First-principles data

## α-cristobalite SiO2(101) with 4.9 single silanols per nm², reaction O-Hf(NEtMe)3* → O-Hf(NEtMe)(NMeCHMe)* + HNEtMe (hydrogen transfer between ligands; following O-H* + Hf(NEtMe)4 → O-Hf(NEtMe)3* + HNEtMe; the grafted Hf is bonded to one O and one OH of the surface), 1.63 nm² cell
RPBE//r²SCAN+rVV10 results
remark: not checked against measurements
barrier height: 1.52 eV

## Si(001)-(2×1):H at an in-plane strain of −1.5%, reaction H* + H* → H2(g) (recombinative desorption) with one atom from each of two neighbouring top atoms that aren't dimerised (SiH-H and SiH-H), 2.29 nm² cell
ωB97M-V//r²SCAN+rVV10 with a CCSD(T) cluster correction results
remark: r2SCAN+rVV10 missed its lab check on barriers; a lower path may exist
barrier height: 3.00 eV
barrier for the back reaction of the adsorbed products: 2.81 eV